Simulation summary

substrate-free HfO2 film 6 cation layers thick, cut parallel to the (101) plane of the tetragonal P42/nmc crystal, indexed on a 3.6 × 3.6 × 5.2 Å cell, bare, doped with 2 Sm for Hf and 1 O vacancy per 45 Å² cell, dopants in the second cation layer | r²SCAN on r²SCAN+rVV10 geometries (remark: not checked against measurements; the doped film is only metastable) | solution energy (taking up bixbyite Sm2O3 and giving off monoclinic HfO2): -0.666 eV per Sm | change in the vacuum level difference across the slab relative to the undoped slab (surface closer to the dopants minus surface farther away): -1.31 eV